With TASK, we obtain for a Si dangling bond (backed by three Si) with Al in place of the Si near the interface of SiO2 on Si0.75Ge0.25(001) strained to Si (in the Si$_{0.75}$Ge$_{0.25}$, 0.8 Å away from interface 2) (remark: one site in one model; shallow levels aren't counted) a stable charge across the gap of Si0.75Ge0.25 of 0.00 e. With HISS, we obtain for P at the Si site with added H near the interface of a HfO$_{2}$/SiO$_{2}$ bilayer on Si$_{0.75}$Ge$_{0.25}$(001) strained to match Si (depth 2.1 Å in Si$_{0.75}$Ge$_{0.25}$ from interface 1, upper Si$_{0.75}$Ge$_{0.25}$(001)/SiO$_{2}$ interface) (remark: one site in one model; shallow levels aren't counted; includes a wider rearrangement of the stack) a stable charge across the gap of Si0.75Ge0.25 of 0.00 e.